binary-encounter-Bethe (BEB) theory on Hartree-Fock orbitals with an ωB97M-V threshold predicts that gaseous TiCl(OMe)3 (name: chlorotrimethoxotitanium) (remark: not checked against measurements; Hartree-Fock's electronic state may differ from DFT's) has a maximum total electron-impact ionization cross section of 18.7 Å² and an electron energy at the ionization cross section maximum of 84 eV.
CCSD(T)//ωB97X-D3(BJ) gives the electron-attachment-induced fragmentation of vapor-phase GeHF₂ into GeF₂⁻ and neutral H (remark: not checked against measurements) a thermochemical threshold Eth(0 K) of 0.29 eV.
PBE0-D3(BJ) on r²SCAN+rVV10 geometries predicts that the reaction Si-C + HF → Si-F + H-C of one molecule with one Si-C bond in non-crystalline SiBCN with 8 atom % H (represented by Si₂₈B₂₄N₅₄C₈H₁₀) (at one 1.96 Å bond picked as typical, with the attacked Si bonded to 3 N and 1 C, and the leaving C to 1 B and 3 Si at angles of 80°, 108° and 134° to the bond) (remark: the same calculation in r2SCAN+rVV10 missed its lab check on reaction energies; the glass is a bond-switching model; other bonds change too; this glass's gap and easiest reactions may be those of defects; the molecule splits at another bond first) has a product-state energy with the free molecule plus empty glass as the zero of energy (negative = more stable) of -0.67 eV.
PBE0-D3(BJ)/SMD//B3LYP-D4 with no outer waters and a literature proton hydration energy predicts that the deprotonation of aqueous [FeF₂(H₂O)₄] to give [FeF₂(OH)(H₂O)]⁻, 2 H₂O and H⁺ (remark: the same calculation in ωB97M-V/SMD missed its lab check; the method's mean absolute error on like measurements is 4.1 log units) has a pKa value at 25 °C of 14.1.